Calculated properties

O-deficient, Er-doped monoclinic ZrO2 (P21/c), 18.8% of cation sites holding Er and 4.69% of O sites empty for charge neutrality, relaxed lattice parameters and positions (zero stress), one Zr26Er6O61 SQS, no configurational averaging; r2SCAN+rVV10; average AIM (Bader) charge of Er 2.21 e; average AIM (Bader) charge of Zr 2.67 e; average AIM (Bader) charge of O -1.35 e